First-principles data

Compound & System & Method & Atoms-in-molecules (AIM) charge on Li [e] & d_min(Li–S) [Å] & d_min(Li–W) [Å] \\
\hline
single Li atom on freestanding pristine monolayer 1H-WS2 & where it lands & r²SCAN+rVV10 & 0.91 & 2.38 & 3.04 \\